Computed values

Q: What does r2SCAN give for BeO (space group P6₃mc, hexagonal) (wurtzite phase, under uniaxial tensile stress in the [0001] direction) (remark: not checked against measurements)?
A: The critical engineering strain εc at peak tensile stress is 10 %.

Task: estimate the RPBE result for ZrO2 (space group Pca21) (polar orthorhombic structure, axes b < c < a, in tension along [010], other stresses relaxed) (remark: not checked against measurements; the crystal gives way abruptly).
Answer: critical engineering strain εc at peak tensile stress 10.6 %

Q: What does RPBE give for SiO₂ (space group P4₂/mnm, tetragonal) (rutile-type structure, uniaxial tension along [110], other stresses relaxed) (remark: not checked against measurements; in r2SCAN an instability sets in before the peak)?
A: The critical engineering strain εc at peak tensile stress is 12.5 %.

Q: What does RPBE give for ZrAl3 (space group I4/mmm) (D023 structure, in tension along [001], other stresses relaxed) (remark: not checked against measurements; in r2SCAN an instability sets in before the peak)?
A: The critical engineering strain εc at peak tensile stress is 17.5 %.

Task: estimate the PBEsol result for RhAl (space group Pm-3m) (in tension along [100], other stresses relaxed) (remark: not checked against measurements; in r2SCAN an instability sets in before the peak).
Answer: critical engineering strain εc at peak tensile stress 55 %

Task: estimate the PBEsol result for V (space group Im3̄m, cubic) (stretched along [111], otherwise unconstrained) (remark: not checked against measurements; in r2SCAN an instability sets in before the peak).
Answer: critical engineering strain εc at peak tensile stress 35 %